First-principles data

| Formula | System | Functional | Remark | Initial-state O 1s binding-energy shift (relative to its element's mean in the defect-free film) [eV] | Initial-state O 1s binding-energy shift (relative to the same atom without the defect) [eV] |
|---|---|---|---|---|---|
| amorphous Ga-Zn-O with Ga:Zn = 1:5 | O atom (bonded to 4 Zn; 4.00 Å from the defect) at interstitial H (charge +1; as a hydroxyl; nearest metals Zn at 2.4 Å, Zn at 2.6 Å, Zn at 3.1 Å, Ga at 3.1 Å and Zn at 3.1 Å) | DFT-r2SCAN | not checked against measurements; a learned potential made the glass; without the cell's charged background, about 0.2 eV higher per unit of positive charge; with the core hole its sign may differ | 0.05 | 0.12 |
| amorphous In-Ga-Zn oxide (In:Ga:Zn = 4:2:3) | O atom (bonded to 2 In and 1 Ga; 2.91 Å from the defect) at an O vacancy with one H 2.2 Å away (charge -1; as H on metal; the missing O was bonded to 2 In and 2 Ga; the metals nearest to the vacant site are In at 1.5 Å, Zn at 1.7 Å, In at 2.3 Å, Ga at 2.8 Å and Ga at 3.7 Å) | DFT-r2SCAN | not checked against measurements; a learned potential made the glass; metals trap two of the electrons, and in HSE06 such forms are almost never as stable as charge +1; without the cell's charged background, about 0.2 eV higher per unit of positive charge; with the core hole its sign may differ | -0.29 | 0.15 |
| amorphous In-Ga-Zn oxide (In:Ga:Zn = 3:1:1) | O atom (bonded to 1 In, 1 Ga and 2 Zn; 2.99 Å from the defect) at an O vacancy with one H 3.6 Å away (charge -1; as H on metal; the missing O was bonded to 2 In and 1 Zn; the metals nearest to the vacant site are In at 1.6 Å, In at 2.1 Å, In at 2.2 Å, Zn at 2.6 Å and Zn at 3.1 Å) | DFT-r2SCAN | not checked against measurements; a learned potential made the glass; it may ionize in a larger cell; metals trap two of the electrons, and in HSE06 such forms are almost never as stable as charge +1; without the cell's charged background, about 0.2 eV higher per unit of positive charge; with the core hole its sign may differ | 0.96 | 0.14 |
| amorphous In-Zn oxide (In:Zn = 1:5) | O atom (bonded to 2 In and 1 Zn; 3.63 Å from the defect) at an O vacancy holding one H (charge +1; as H on metal; the missing O was bonded to 1 In and 3 Zn; nearest metals Zn at 2.0 Å, Zn at 2.2 Å, In at 2.6 Å, Zn at 2.7 Å and Zn at 3.2 Å) | DFT-r2SCAN | not checked against measurements; a learned potential made the glass; without the cell's charged background, about 0.2 eV higher per unit of positive charge; with the core hole its sign may differ | -0.03 | 0.25 |
| a-InGaZnO (In:Ga:Zn = 2:1:3) | O atom (bonded to 1 In and 3 Zn; 2.86 Å from the defect) at an O vacancy (charge +2; the missing O was bonded to 1 In, 1 Ga and 2 Zn; nearest metals Zn at 2.1 Å, Zn at 2.3 Å, In at 2.4 Å, Ga at 2.4 Å and Zn at 3.3 Å) | DFT-r2SCAN | not checked against measurements; a learned potential made the glass; without the cell's charged background, about 0.2 eV higher per unit of positive charge; with the core hole its sign may differ | 0.17 | 0.33 |
| a-InGaZnO (In:Ga:Zn = 4:1:1) | O atom (bonded to 2 In and 1 Ga; 3.15 Å from the defect) at an O vacancy (charge 0; the missing O was bonded to 2 In, 1 Ga and 1 Zn; nearest metals Zn at 1.7 Å, Ga at 2.0 Å, In at 2.4 Å, In at 2.6 Å and Ga at 3.2 Å) | DFT-r2SCAN | not checked against measurements; a learned potential made the glass; with the core hole its sign may differ | 0.45 | 0.33 |
| amorphous In-Zn oxide (In:Zn = 2:1) | O atom (bonded to 1 In and 3 Zn; 3.44 Å from the defect) at interstitial H (charge -1; as H on metal; nearest metals Zn at 1.9 Å, In at 2.0 Å, Zn at 2.1 Å, Zn at 2.8 Å and In at 3.3 Å) | DFT-r2SCAN | not checked against measurements; a learned potential made the glass; usually not the lowest form at this charge; without the cell's charged background, about 0.2 eV higher per unit of positive charge; with the core hole its sign may differ | 0.01 | -0.04 |
| a-InGaZnO (In:Ga:Zn = 2:1:2) | O atom (bonded to 1 Ga and 3 Zn; 3.34 Å from the defect) at an O vacancy (charge +2; the missing O was bonded to 2 In and 1 Zn; nearest metals In at 1.7 Å, In at 2.4 Å, Zn at 2.8 Å, Ga at 3.1 Å and Zn at 3.5 Å) | DFT-r2SCAN | not checked against measurements; a learned potential made the glass; without the cell's charged background, about 0.2 eV higher per unit of positive charge; with the core hole its sign may differ | 0.61 | 0.55 |
| amorphous In-Ga-Zn oxide (In:Ga:Zn = 1:2:1) | O atom (bonded to 3 Ga; 2.45 Å from the defect) at an O vacancy (charge +2; the missing O was bonded to 1 In and 3 Ga; nearest metals In at 2.0 Å, Ga at 2.3 Å, Ga at 2.3 Å, Ga at 2.6 Å and Ga at 3.4 Å) | DFT-r2SCAN | not checked against measurements; a learned potential made the glass; includes a lasting rearrangement of the glass; without the cell's charged background, about 0.2 eV higher per unit of positive charge; with the core hole its sign may differ | 0.23 | 0.33 |
| amorphous In-Zn-O with In:Zn = 1:2 | O atom (bonded to 2 In and 2 Zn; 2.87 Å from the defect) at an O vacancy (charge 0; the missing O was bonded to 1 In and 3 Zn; nearest metals Zn at 1.7 Å, In at 2.4 Å, Zn at 2.4 Å, Zn at 2.7 Å and Zn at 3.0 Å) | DFT-r2SCAN | not checked against measurements; a learned potential made the glass; with the core hole its sign may differ | 0.50 | 0.34 |
| amorphous In-Ga-Zn oxide (In:Ga:Zn = 5:1:6) | O atom (bonded to 1 In and 2 Zn; to 1 In and 3 Zn without the defect; 2.69 Å from the defect) at an O vacancy holding one H (charge +1; as H on metal; the missing O was bonded to 2 In and 1 Ga; nearest metals Ga at 1.8 Å, In at 2.5 Å, In at 2.5 Å, Zn at 3.2 Å and In at 3.6 Å) | DFT-r2SCAN | not checked against measurements; a learned potential made the glass; without the cell's charged background, about 0.2 eV higher per unit of positive charge; with the core hole its sign may differ | 0.04 | 0.15 |
| amorphous In-Ga-O with In:Ga = 1:2 | O atom (bonded to 2 In and 1 Ga; 3.27 Å from the defect) at an O vacancy (charge 0; the missing O was bonded to 1 In and 2 Ga; nearest metals Ga at 1.2 Å, In at 2.2 Å, Ga at 2.6 Å, Ga at 2.8 Å and Ga at 3.5 Å) | DFT-r2SCAN | not checked against measurements; a learned potential made the glass; with the core hole its sign may differ | -0.36 | 0.12 |
| amorphous Ga-Zn-O with Ga:Zn = 2:1 | O atom (bonded to 1 Ga and 2 Zn; 3.57 Å from the defect) at interstitial H (charge -1; as a hydroxyl; nearest metals Ga at 2.5 Å, Ga at 2.7 Å, Ga at 3.1 Å, Ga at 3.3 Å and Ga at 3.3 Å) | DFT-r2SCAN | not checked against measurements; a learned potential made the glass; metals trap two of the electrons; includes a lasting rearrangement of the glass; without the cell's charged background, about 0.2 eV higher per unit of positive charge; with the core hole its sign may differ | -0.11 | 0.01 |
| amorphous In-Ga-O with In:Ga = 2:1 | O atom (bonded to 3 In and 1 Ga; 2.79 Å from the defect) at an O vacancy holding one H (charge +1; as H on metal; the missing O was bonded to 2 In and 1 Ga; nearest metals Ga at 1.9 Å, In at 2.1 Å, In at 2.2 Å, In at 3.4 Å and In at 3.6 Å) | DFT-r2SCAN | not checked against measurements; a learned potential made the glass; without the cell's charged background, about 0.2 eV higher per unit of positive charge; with the core hole its sign may differ | 0.68 | 0.18 |
| a-InGaZnO (In:Ga:Zn = 1:1:4) | O atom (bonded to 2 In and 2 Zn; 2.54 Å from the defect) at an O vacancy (charge +2; the missing O was bonded to 2 In and 2 Zn; nearest metals Zn at 2.2 Å, Zn at 2.2 Å, Ga at 2.7 Å, In at 2.8 Å and In at 2.9 Å) | DFT-r2SCAN | not checked against measurements; a learned potential made the glass; without the cell's charged background, about 0.2 eV higher per unit of positive charge; with the core hole its sign may differ | -0.35 | 0.30 |
| amorphous In-Ga-Zn oxide (In:Ga:Zn = 1:1:2) | O atom (bonded to 2 In and 2 Zn; 3.67 Å from the defect) at interstitial H (charge -1; as a hydroxyl; nearest metals Zn at 2.2 Å, In at 2.4 Å, Zn at 2.4 Å, Zn at 2.7 Å and Zn at 3.0 Å) | DFT-r2SCAN | not checked against measurements; a learned potential made the glass; it may ionize in a larger cell; metals trap two of the electrons, and in HSE06 such forms are almost never as stable as charge +1; without the cell's charged background, about 0.2 eV higher per unit of positive charge; with the core hole its sign may differ | -0.17 | -0.20 |
| amorphous Ga-Zn-O with Ga:Zn = 1:1 | O atom (bonded to 1 Ga and 2 Zn; 3.17 Å from the defect) at interstitial H (charge +1; as a hydroxyl; nearest metals Ga at 2.4 Å, Zn at 2.4 Å, Ga at 3.0 Å, Zn at 3.1 Å and Zn at 3.5 Å) | DFT-r2SCAN | not checked against measurements; a learned potential made the glass; without the cell's charged background, about 0.2 eV higher per unit of positive charge; with the core hole its sign may differ | -0.03 | -0.01 |
| amorphous In-Zn-O with In:Zn = 5:1 | O atom (bonded to 3 In and 1 Zn; 3.93 Å from the defect) at an O vacancy with one H 2.3 Å away (charge -1; as H on metal; the missing O was bonded to 1 In and 2 Zn; the metals nearest to the vacant site are Zn at 1.5 Å, Zn at 1.6 Å, In at 1.8 Å, In at 3.0 Å and In at 3.7 Å) | DFT-r2SCAN | not checked against measurements; a learned potential made the glass; it may ionize in a larger cell; metals trap two of the electrons, and in HSE06 such forms are almost never as stable as charge +1; without the cell's charged background, about 0.2 eV higher per unit of positive charge; with the core hole its sign may differ | 0.12 | -0.04 |
| amorphous Ga-Zn-O with Ga:Zn = 1:2 | O atom (bonded to 2 Ga and 1 Zn; 2.50 Å from the defect) at an O vacancy (charge +2; the missing O was bonded to 2 Ga and 1 Zn; nearest metals Zn at 2.8 Å, Ga at 2.9 Å, Ga at 3.0 Å, Zn at 3.0 Å and Ga at 3.3 Å) | DFT-r2SCAN | not checked against measurements; a learned potential made the glass; includes a lasting rearrangement of the glass; without the cell's charged background, about 0.2 eV higher per unit of positive charge; with the core hole its sign may differ | -0.34 | 0.29 |
| amorphous In-Ga-Zn oxide (In:Ga:Zn = 1:4:1) | O atom (bonded to 1 In and 2 Ga; 3.27 Å from the defect) at interstitial H (charge +1; as a hydroxyl; nearest metals Ga at 2.5 Å, Ga at 2.6 Å, Ga at 2.6 Å, Ga at 3.1 Å and Ga at 3.2 Å) | DFT-r2SCAN | not checked against measurements; a learned potential made the glass; without the cell's charged background, about 0.2 eV higher per unit of positive charge; with the core hole its sign may differ | -0.10 | 0.10 |
| amorphous In-Zn-O with In:Zn = 1:3 | O atom (bonded to 2 In and 2 Zn; 3.64 Å from the defect) at interstitial H (charge -1; as a hydroxyl; nearest metals In at 2.4 Å, In at 2.5 Å, Zn at 2.6 Å, Zn at 2.8 Å and In at 3.0 Å) | DFT-r2SCAN | not checked against measurements; a learned potential made the glass; it may ionize in a larger cell; metals trap two of the electrons, and in HSE06 such forms are almost never as stable as charge +1; without the cell's charged background, about 0.2 eV higher per unit of positive charge; with the core hole its sign may differ | -0.13 | 0.03 |
| a-InGaZnO (In:Ga:Zn = 2:3:1) | O atom (bonded to 2 In and 1 Ga; 3.32 Å from the defect) at an O vacancy holding two H (charge +2; as one H on metal and a hydroxyl; the missing O was bonded to 1 In and 2 Ga; nearest metals Ga at 1.8 Å, In at 2.2 Å, Ga at 2.5 Å, Ga at 3.4 Å and Ga at 3.8 Å) | DFT-r2SCAN | not checked against measurements; a learned potential made the glass; without the cell's charged background, about 0.2 eV higher per unit of positive charge; with the core hole its sign may differ | 0.52 | 0.22 |
| amorphous In-Zn-O with In:Zn = 1:1 | O atom (bonded to 4 In; 3.13 Å from the defect) at an O vacancy (charge 0; the missing O was bonded to 4 In; nearest metals In at 1.4 Å, In at 2.0 Å, In at 2.4 Å, In at 2.5 Å and Zn at 3.3 Å) | DFT-r2SCAN | not checked against measurements; a learned potential made the glass; with the core hole its sign may differ | 0.25 | 0.13 |
| amorphous InGaZnO₄ quenched at 3 K/ps | O atom (bonded to 2 In and 1 Ga; to 3 In and 1 Ga without the defect; 2.63 Å from the defect) at an O vacancy (charge +2; the missing O was bonded to 2 In, 1 Ga and 1 Zn; nearest metals Zn at 2.3 Å, Ga at 2.3 Å, In at 2.4 Å, In at 2.4 Å and Zn at 3.7 Å) | DFT-r2SCAN | not checked against measurements; a learned potential made the glass; without the cell's charged background, about 0.2 eV higher per unit of positive charge; with the core hole its sign may differ | 0.17 | 0.11 |
| a-InGaZnO (In:Ga:Zn = 5:1:3) | O atom (bonded to 3 In; 1.46 Å from the defect) at interstitial H (charge +1; as a hydroxyl; nearest metals In at 2.6 Å, In at 2.6 Å, In at 2.7 Å, In at 2.7 Å and In at 2.8 Å) | DFT-r2SCAN | not checked against measurements; a learned potential made the glass; without the cell's charged background, about 0.2 eV higher per unit of positive charge; with the core hole its sign may differ | -0.20 | 0.33 |
| amorphous In-Ga-Zn oxide (In:Ga:Zn = 3:2:1) | O atom (bonded to 2 In and 1 Ga; 3.99 Å from the defect) at interstitial H (charge +1; as a hydroxyl; nearest metals Ga at 2.4 Å, In at 2.6 Å, Ga at 2.7 Å, Ga at 2.7 Å and In at 3.2 Å) | DFT-r2SCAN | not checked against measurements; a learned potential made the glass; without the cell's charged background, about 0.2 eV higher per unit of positive charge; with the core hole its sign may differ | -0.68 | 0.12 |
| amorphous In-Ga-O with In:Ga = 1:5 | O atom (bonded to 1 In and 2 Ga; 2.77 Å from the defect) at interstitial H (charge -1; as H on metal; nearest metals Ga at 1.5 Å, Ga at 2.2 Å, Ga at 2.6 Å, Ga at 3.2 Å and Ga at 3.3 Å) | DFT-r2SCAN | not checked against measurements; a learned potential made the glass; usually not the lowest form at this charge; without the cell's charged background, about 0.2 eV higher per unit of positive charge; with the core hole its sign may differ | -0.40 | 0.05 |
| amorphous In-Ga-O with In:Ga = 3:1 | O atom (bonded to 3 In; 3.26 Å from the defect) at interstitial H (charge -1; as a hydroxyl; nearest metals Ga at 2.4 Å, In at 2.6 Å, In at 2.7 Å, In at 2.8 Å and In at 2.9 Å) | DFT-r2SCAN | not checked against measurements; a learned potential made the glass; metals trap two of the electrons, and in HSE06 such forms are almost never as stable as charge +1; includes a lasting rearrangement of the glass; without the cell's charged background, about 0.2 eV higher per unit of positive charge; with the core hole its sign may differ | -0.55 | 0.13 |